{"compound": "Mn3Rb2Br8", "space_group": "R-3m", "method": "r²SCAN+U+rVV10", "site-averaged Mn spin moment (incl. induced contributions) [μ_B]": 5}
{"compound": "LaNiRhAs2", "space_group": "P4/nmm", "method": "HSE06", "calculated Eg [eV]": 0.0}
{"compound": "C24H32Lu2O22", "space_group": "P-1", "method": "r²SCAN+rVV10 shifted to the HSE06 gap", "RI at 589 nm (vibration direction 31° from a)": 1.59, "index of refraction at 29° to the b-axis for a wavelength of 589 nm": 1.77, "n at 589 nm along the indicatrix axis 21° from the crystallographic c axis": 1.92}
{"compound": "Chevrel phase Mo6LiSe8", "method": "r²SCAN", "CIELAB lightness L*": 70, "CIELAB a* (+ red, − green)": -1, "colour coordinate b*": 4, "C*": 4}
{"compound": "NaFr3Br4", "space_group": "Cmmm", "method": "r²SCAN+rVV10", "me* [m0]": 0.36}
{"compound": "SnCoLu", "space_group": "Pnma", "method": "r²SCAN", "density of states at the Fermi level [per eV per atom]": 0.57}
{"compound": "NpMn2Na3Se6", "space_group": "C2/m", "method": "r²SCAN", "main component Vzz of the EFG tensor at Mn [×10²¹ V/m²]": 0.63, "manganese electric field gradient (EFG) asymmetry parameter": 0.12, "magnitude of the Mn quadrupole coupling constant [MHz]": 5.00, "max. NQR freq. (Mn) [MHz]": 1.50}
{"compound": "Au4Ca3Ge2", "space_group": "C2/m", "method": "r²SCAN", "G [GPa]": 28.6, "Young's modulus (Y) [GPa]": 75.5, "Poisson's ratio": 0.32, "ρ_calc [g cm⁻³]": 8.92, "bulk modulus [GPa]": 63.6, "universal anisotropy index A^U": 0.52}
{"compound": "Bi2Rh2Ba", "space_group": "Fddd", "method": "r²SCAN+rVV10", "width of the photon-energy range with hyperbolic dispersion [eV]": 0.00, "mean ε2 over 800–2500 nm (interband only, no Drude term)": 26}
{"compound": "C12H12AgCuN3O7", "space_group": "P-1", "method": "r²SCAN+rVV10", "average Bader volume per Ag atom [Å³]": 22.8, "average Bader volume per Cu atom [Å³]": 9.9, "average Bader volume per C atom [Å³]": 8.8, "average Bader volume per O atom [Å³]": 15.0, "average Bader volume per N atom [Å³]": 15.1, "average Bader volume per H atom [Å³]": 6.1}
{"compound": "In2Cu4Ti3", "space_group": "P-3m1", "method": "r²SCAN", "In 5p electron count per atom (filled states)": 3.0, "centroid of the occupied In 5p PDOS (EF = 0) [eV]": -3.26}
{"compound": "CoPb2TeO6", "space_group": "R-3", "method": "r²SCAN+U", "hole effective mass in the ab plane [m0]": 2.8, "effective mass of holes in the c direction [m0]": 3.7}
{"compound": "InPt2Ba2", "space_group": "C2/c", "method": "r²SCAN", "interband contribution to ε2 at 3 eV": 7.8, "interband contribution to ε2 at 5 eV": 5.7}
{"compound": "NiPtTaO6", "space_group": "P42nm", "method": "r²SCAN+U", "main component Vzz of the EFG tensor at Ni [×10²¹ V/m²]": -0.33, "nickel electric field gradient (EFG) asymmetry parameter": 0.35, "magnitude of the Ni quadrupole coupling constant [MHz]": 1.29, "max. NQR freq. (Ni) [MHz]": 0.658, "main component Vzz of the EFG tensor at Ta [×10²¹ V/m²]": -9.51, "tantalum electric field gradient (EFG) asymmetry parameter": 0.94}
{"compound": "Rh3TiHf2", "space_group": "Immm", "method": "r²SCAN", "density of states at the Fermi level [per eV per atom]": 0.44}
{"compound": "Ti3HfSb2", "space_group": "I4mm", "method": "r²SCAN", "interband contribution to ε2 at 0.5 eV": 39, "interband contribution to ε2 at 0.75 eV": 40, "interband contribution to ε2 at 1 eV": 37, "interband contribution to ε2 at 1.25 eV": 30, "interband contribution to ε2 at 1.5 eV": 25, "interband contribution to ε2 at 2 eV": 14}
{"compound": "Co2SrSi", "space_group": "R-3m", "method": "r²SCAN", "small-sphere absorption in water over the 400–700 nm range [μm²/μm³]": 20, "small-sphere absorption in water over the 700–1350 nm range [μm²/μm³]": 6.0}
{"compound": "BaCu4Zn9", "space_group": "I4/mcm", "method": "r²SCAN", "nearest-neighbour Cu–Zn distance [angstrom]": 2.50, "nearest-neighbour Ba–Zn distance [angstrom]": 3.47}
{"compound": "Ca2Ag7Al3", "space_group": "P2/m", "method": "r²SCAN", "bulk modulus [GPa]": 78}
{"compound": "Rb3SF", "space_group": "P4/mbm", "method": "r²SCAN+rVV10 shifted to the HSE06 gap", "threshold energy for direct absorption of 1 per micrometer [eV]": 3.28, "calculated blueshift of the absorption onset from the bandgap [eV]": 0.04, "threshold energy for direct absorption of 10 per micrometer [eV]": 4.44, "linear absorption coefficient (direct transitions, 589 nm) [per μm]": 0.00, "η_max of an ideal 0.5 μm thick solar cell (direct transitions only) [%]": 2.3}
{"compound": "Rh3Mn2Nb", "space_group": "Cmmm", "method": "r²SCAN", "Js [T]": 1.28, "spin polarization at EF [%]": 34}
{"compound": "FeRaTeO6", "space_group": "P312", "method": "r²SCAN+U", "Js [T]": 0.33}
{"compound": "Ti3SeBr4Cl3", "space_group": "P3", "method": "r²SCAN+U+rVV10 shifted to the HSE06 gap", "ordinary index no at 589 nm (E ⊥ c)": 2.46, "nc(589 nm)": 2.21}
{"compound": "InFeBa2O6", "space_group": "Fm-3m", "method": "r²SCAN+U", "450 nm reflectance [%]": 23, "550 nm reflectance [%]": 13, "633 nm reflectance [%]": 15, "650 nm reflectance [%]": 20}